With GGA-PBEsol, we obtain for the (001) FeB-type titanium monosilicide surface in Pnma (4.9 Å thick) a density of states within about 0.2 eV of the Fermi level of 1.138 states/eV per atom.
With r2SCAN+D3(BJ), we obtain for a sheet of PbSiAs2 in R3m (1 layer) a calculated band gap of 0.50 eV.
With GGA-PBE, we obtain for Fe substituting for Ga in GaAs in P3m1 (1 in 18) (remark: doubtful: the moment doesn't fit the electron count, so bands are partly filled on this k-mesh) a net spin moment of the cell of 4.257 μB and a largest spin moment on one atom of 3.084 μB.
With DFT-LDA, we obtain for WSSe in R3m a volume of 18.1 Å³ per atom.